Calculated properties

formula  symmetry  method  DOS within ~0.4 eV of EF [states/eV per atom]  spin polarization near EF [%]  max. atomic spin moment ms [μB]
FeCoMn4  P21/m  HSE06  0.363  -39.33  4.004